Calculated properties

| Compound | Case | Functional | Remark | Result |
|---|---|---|---|---|
| LaF<sub>3</sub>(0001) surface | ligand transfer F* + Hacac → acac* + HF, which hands acac to a top La atom (originally bonded to 9 F), cell area 1.33 nm² | rev-vdW-DF2//r2SCAN+rVV10 | r2SCAN+rVV10 missed its lab check on barriers; a higher saddle may lie on the way; a lower path may exist; other bonds change too; the product has a lower form | overall energy barrier, desorption included (largest energy rise from any state to any later state) 1.56 eV |
| inward migration of atomic carbon at the (110) surface of molybdenum | 1.8 C atoms/nm², from the lowest-energy site within 2.15 Å below the surface to the lowest-energy site at a depth of 2.15–4.3 Å | r2SCAN+rVV10 on rescaled rev-vdW-DF2 geometries | - | energy barrier for the entire pathway, neglecting zero-point vibrational energy 2.26 eV |